Computed values

Br overlayer of adatoms on Al-terminated Al3Ti(110), in-plane cell area 1.4 nm² | r2SCAN+rVV10//rev-vdW-DF2 (remark: not checked against measurements; the surface itself rearranges; may be far too high, as forms that rebuild the surface were set aside) | mean energy of formation per adsorbate from Br2(g) at 8.6 per nm² -1.92 eV | mean energy of formation per adsorbate from Br2(g) at 10.0 per nm² -1.74 eV
an adlayer of atomic Ru on Ru(10-11), 0.93 nm² cell | r2SCAN+rVV10//rev-vdW-DF2 (remark: not checked against measurements) | ΔEf per adsorbate at 1.1 nm^-2 vs. Ru(s), mean 0.86 eV | ΔEf per adsorbate at 15.1 nm^-2 vs. Ru(s), mean -0.02 eV
adlayer of OH on Si-terminated TiSi2(111) in the C54 phase, in-plane cell area 1.36 nm² | RPBE//rev-vdW-DF2 (remark: not checked against measurements; the surface itself rearranges; lies above a mixture of thinner and denser layers in rev-vdW-DF2) | adsorbate formation energy averaged over the layer, 2.2 nm⁻², with chemical potentials set by H2O(g) and H2(g) -0.61 eV | adsorbate formation energy averaged over the layer, 4.4 nm⁻², with chemical potentials set by H2O(g) and H2(g) -0.64 eV
CH3C-covered Si-terminated Mo3Si(110), in-plane cell area 1.35 nm² | optB88-vdW//rev-vdW-DF2 (remark: not checked against measurements) | adsorbate formation energy averaged over the layer, 9.6 nm⁻², with chemical potentials set by CH4(g) and H2(g) 2.28 eV | adsorbate formation energy averaged over the layer, 10.3 nm⁻², with chemical potentials set by CH4(g) and H2(g) 2.43 eV | adsorbate formation energy averaged over the layer, 11.8 nm⁻², with chemical potentials set by CH4(g) and H2(g) 2.71 eV